DFT results

Zn3CdSb4P4 in P1 by HSEsol (remark: doubtful: it includes the strain energy of another functional's geometry) → mixing energy relative to CdSbP and ZnSbP in the C2 structure 9.010 meV per atom
CdMgSSe in I4$_1$md, no. 109 by PET-OMAD-S (machine-learned potential) → average volume per atom 20 Å^3/atom
BaGeAs2O8 in C2/m, -1% biaxial strain in the (001) plane by GW (G0W0 from r2SCAN) → calculated E$_g$ (direct) 6.158 eV
Ga3AlP2As2 in Fmm2, +3.6% shear strain between [010] and [001] by r2SCAN → strain-induced change in total energy 5.641 meV per atom, τ$_{shear}$ 2.332 GPa
Sr3La2O5Te in P4/mmm by r2SCAN → heat of formation -2.9 eV atom⁻¹
K$_3$ORb$_3$S$_2$ in Fmm2, no. 42 by BEEF-vdW → heat of formation -1.0 eV atom⁻¹
YbHgSn in P63mc, +1% biaxial strain in the (0001) plane by HSE06 (remark: doubtful) → N(E) within ~0.2 eV of E$_F$ 0.119 states/eV per atom
AuGaMgY in F$\bar{4}$3m, no. 216 by r2SCAN (remark: without LO-TO splitting) → highest optical phonon frequency at Γ 211 cm^-1
CdPSb in C2, no. 5 by MACE-MPA-0 (machine-learned potential) → average volume per atom 28 Å^3/atom
HgLiNbPt in F$\bar{4}$3m, no. 216 by PBEsol (remark: doubtful) → total (electronic + ionic) dielectric constant 36
MgZnS2 in I-42d, at 3 GPa by HSE06 → calculated E$_g$ (direct) 4.139 eV
InLaS$_2$ in P6$_3$/mmc, no. 194 by PBEsol → bulk modulus B$_0$ 43 GPa